We ran transition-state theory on rev-vdW-DF2//r²SCAN+rVV10 on the reaction O-[C4H12NSi]* + Hf(NMe2)4 → O-Hf(NMe2)3* + [C4H12NSi]NMe2 (Hf(NMe2)4 = tetrakis(dimethylamido)hafnium) at a full inhibitor layer of bis(dimethylamino)dimethylsilane (bound by SiMe2(NMe2)2 + H* → SiC4H12N* + C2H7N; 1.4 per nm²), less one molecule per cell, on OH-covered Cu2O(100) (5.6 bridging OH per nm²), a model for native Cu oxide (10 Pa gas pressure, 1.43 nm² cell) (remark: not checked against measurements; with estimated vibrations) and found that its base-10 logarithm of the unimolecular rate constant from the adsorbed state in s⁻¹ at 250 °C is -4.6.
When an O atom (bonded to 1 In and 2 Ga; 3.25 Å from the defect) (the higher in coupling of 2 such) at an O vacancy (charge +2; the missing O was bonded to 2 In and 1 Ga; nearest metals Ga at 2.0 Å, In at 2.0 Å, In at 2.9 Å, In at 3.4 Å and Ga at 3.5 Å) in a-InGaZnO (In:Ga:Zn = 1:2:1) is calculated with HSE06 on r²SCAN geometries (remark: such values missed their lab check; a learned potential made the glass; includes a lasting rearrangement of the glass), the ¹⁷O quadrupole coupling C_Q (eQV_zz/h) is 6.38 MHz.